Calculations on the etch step (*Si)SiF3 + HF(g) + H2O(g) → *SiH + H2O(g) + SiF4(g) (HF breaking the last Si-Si back bond, with H2O as the proton's relay) on H-covered Si(111) with one adatom bound to each topmost Si (simulation cell of 1.15 nm²) with r²SCAN+rVV10 yield a change in outward dipole moment per cell from the initial surface to the transition state of 0.40 e Å, a Hirshfeld (stockholder) charge of the reacting fluorine atom in the activated complex of -0.17 e, a Hirshfeld (stockholder) charge of the reacting oxygen atom in the activated complex of -0.06 e and a post-reaction outward dipole of the simulation cell minus that of the pre-reaction surface (any gas-phase product excluded) of 0.27 e Å.